DFT results

When Zn4Se3S in No. 215 is calculated with DFT-PBEsol, the highest phonon frequency at q = 0 for the cell used in the calculation is 286.8 1/cm and the ΔE_mix vs. F-43m ZnS and F-43m ZnSe is 7.297 meV per atom.
We ran DFT-PBE on MgZn3Ge4O12 in C2 and found that its density is 4.769 g/cc, its avg. NN distance r_NN is 1.816 Å, its lattice parameter a is 10.11 Å, its cell length b is 9.406 Å, its lattice parameter c is 5.439 Å and its angle β between the conventional lattice vectors a and c is 108.8 deg.
We ran PET-OMat-S (machine-learned potential) on Ga4AlAs4Sb in Imm2 (remark: without LO-TO splitting) and found that its highest Γ-point phonon frequency is 358 1/cm.
We ran HSE06@PBE on the (11-20) surface of SnGeSe2 in No. 160 (film 8.2 angstroms in thickness) and found that its calculated minimum direct energy gap is 1.403 eV.